WC run on tetragonal ZrIn₂Ga in I4/mmm finished: near-Fermi-level density of states (DOS, window half-width ≈ 0.2 eV) = 0.310 states/eV per atom, avg. Fermi velocity v_F = 7.031 10⁵ m/s
PBEsol run on trigonal BaCaZn₂Sn₂ in P3̄m1 finished: lowest optical-branch frequency at the BZ center (negative for an imaginary mode) = 21.52 cm^-1, ab-plane electron-phonon resistivity at 300 K = 43.59 micro-ohm cm, ρ_ph(300 K) along c = 99.40 micro-ohm cm, EPC constant λ = 0.430, electron MFP at 300 K = 8.399 nm
r2SCAN run on orthorhombic Au₂TeS in Cmc2₁ (remark: doubtful: it relaxed to a cell whose proportions differ from the given one's by over 8%) finished: cell volume per atom = 25.5 Å^3/atom
HSE06 run on tetragonal Sn₇Ge in I4̄2m (remark: doubtful: the k-mesh, or the interpolation on it, may be too coarse) finished: near-Fermi-level density of states (DOS, window half-width ≈ 0.2 eV) = 0.399 states/eV per atom
PBEsol run on tetragonal ZrSnS₄ in I4̄ (remark: without LO-TO splitting) finished: highest optical phonon frequency at Γ = 369 cm^-1
r2SCAN run on orthorhombic NiCu in Amm2, in the RhCu lattice finished: average nearest-neighbour interatomic distance = 2.556 Å, ⟨d⟩ from the Ni site to its 12 NNs = 2.621 Å
HSE06 run on B2Al4P5As in P3m1, -0.75% biaxial strain in the (0001) plane finished: cell volume per atom = 17.7 Å^3/atom
PET-MAD-S 1.6 (machine-learned potential) run on hexagonal ZrPt₂Ga in P6₃/mmc finished: Voigt–Reuss–Hill shear modulus = 66.73 GPa, VRH-averaged elastic modulus E = 177.4 GPa, elastic stiffness constant C11 = 276.9 GPa, elastic stiffness constant C12 = 150.2 GPa, elastic stiffness constant C13 = 108.6 GPa, elastic stiffness constant C33 = 272.5 GPa
r2SCAN run on monoclinic SrCuBiTe₃ in P2₁/m finished: average electron effective mass = 0.23 m₀
MACE-MPA-0 (machine-learned potential) run on Fe2Ni3 in I4/mmm finished: cell volume per atom = 11.3 Å^3/atom
PET-OMat-S (machine-learned potential) run on cubic NiZnTe in F4̄3m finished: Voigt–Reuss–Hill shear modulus = 22.44 GPa, VRH-averaged elastic modulus E = 62.16 GPa, elastic stiffness constant C11 = 123.1 GPa, elastic stiffness constant C12 = 73.67 GPa, elastic stiffness constant C44 = 21.03 GPa, Poisson's ratio (Hill) = 0.385
PBEsol run on tetragonal Sc₃Zn₂Cd in P4/mmm finished: heat of formation = -0.37 eV per atom